Simulation summary

According to r2SCAN, Mg2Pd9In (space group P4/mmm) has a density of states within about 0.4 eV of the Fermi energy of 0.790 states/eV per atom.